First-principles data

Compound & Space group & Functional & Phonon-induced electrical resistivity parallel to the basal plane at room temperature [μΩ-cm] & Phonon-induced electrical resistivity in the c direction at room temperature [μΩ-cm] & Dimensionless electron–phonon coupling λ$_{el}$-ph & Electronic mean free path at room temperature [nm] \\
\hline
AuHfTi & P4/nmm & r²SCAN & 63.35 & 140.5 & 0.976 & 2.022 \\